When the complex formed by an O dopant on a N site and a Fe dopant on a Ga site in wurtzite GaN (charge 0, spin 2, about Cs symmetry, nucleus: Ga with 4 N at 1.91 to 1.97 Å, 3.18 Å from the atom with the most spin, mean of 2 alike) is calculated with PBEsol on HSE06 geometries (remark: the isotropic part lacks core polarization), the ⁶⁹Ga isotropic hyperfine coupling is 8.01 MHz and the axial hyperfine coupling constant b of ⁶⁹Ga (with A∥ = a + 2b) is 0.76 MHz.